{"formula": "a-HfO2 with F coverage of 6.7 nm⁻²", "case": "surface F atom (bonded to 2 Hf; 1.6 Å below the adsorbate-free surface's top heavy atom) beside reacted F2 (split into 2 × F (on Hf)), adsorbed at an areal density of 0.84/nm²", "xc": "r2SCAN+rVV10", "remark": "one small patch, and a learned potential made the glass; the surface is metastable, as it has a lower form; other products may be lower", "d_F-Hf [Å]": 2.13}